Computed values

| compound | space group | system | theory | ¹⁷O Fermi contact term [MHz] | axial component of the ¹⁷O hyperfine tensor, (A∥ − A_iso)/2 [MHz] | ¹⁷O NQCC [MHz] | Voronoi atomic spin population ρ [electrons] |
|---|---|---|---|---|---|---|---|
| alpha-Al2O3 | R-3c | Ge on Al's site next to La on Al's site, charge +2, spin 1/2, about C1 symmetry, nucleus: O with 3 Al at 1.87 to 1.94 Å, 1 O at 2.09 Å and 1 La at 2.21 Å, 2.09 Å from the atom with the most spin | DD-PBE0 on HSE06 geometries | -82.5 | -60.9 | -5.34 | 0.351 |